According to r²SCAN+rVV10, BaSrMgP2 (Cmc21) has a density of 3.66 g/cm3, an E_hull (compound itself excluded from the hull) of 49 meV per atom and an E_coh per atom of 3.82 eV atom⁻¹.
According to r²SCAN, HgZn2Se3 (Cc) has a density of 6.35 g/cm3, an E_hull (compound itself excluded from the hull) of 11 meV per atom and an E_coh per atom of 2.48 eV atom⁻¹.
At the r²SCAN level, monoclinic Ti8C3N2 (C2/m) shows a density of 4.74 g/cm3, an E_hull (compound itself excluded from the hull) of 17 meV per atom, an E_coh per atom of 6.55 eV atom⁻¹ and a DOS at the Fermi level of 0.44 per eV per atom.
At the r²SCAN level, rhombohedral Li3Ti4SbO12 (R3) shows a density of 4.36 g/cm3, an E_hull (compound itself excluded from the hull) of 11 meV per atom and an E_coh per atom of 5.82 eV atom⁻¹.
At the r²SCAN level, PaTcSn (P-62m) shows a density of 11.66 g/cm3, an E_coh per atom of 5.63 eV atom⁻¹ and a DOS at the Fermi level of 0.927 per eV per atom.
At the r²SCAN level, tetragonal La4Al3 (I4/mmm) shows a density of 5.13 g/cm3, an E_hull (compound itself excluded from the hull) of 90 meV per atom, an E_coh per atom of 4.10 eV atom⁻¹ and a DOS at the Fermi level of 0.51 per eV per atom.
At the r²SCAN level, K5V10O27F (Pm) shows a density of 2.89 g/cm3 and an E_coh per atom of 5.54 eV atom⁻¹.
According to r²SCAN, rhombohedral TiTaNb2C2N2 (R-3m) has a density of 8.91 g/cm3, an E_coh per atom of 7.31 eV atom⁻¹ and a DOS at the Fermi level of 0.399 per eV per atom.